First-principles data

r²SCAN molecular dynamics predicts that the recoil ejection of As from the surface of uncovered GaAs(110) substrate (As recoil of 10.06 eV, one trajectory, polar 50° from the outward normal, azimuth random among open directions, As outermost with 3 bonds to surface Ga atoms, 1.35 nm² cell, 0 K) has a kinetic energy of the As along the normal (at 15.84 fs) of 3.95 eV, a kinetic energy of the As along the normal (at 32.37 fs) of 3.93 eV, a kinetic energy of the As along the normal (at 48.48 fs) of 3.25 eV, a kinetic energy of the As along the normal (at 65.7 fs) of 2.61 eV, a kinetic energy of the As along the normal (at 86.68 fs) of 1.94 eV and a kinetic energy of the As along the normal (at 112.17 fs) of 1.36 eV.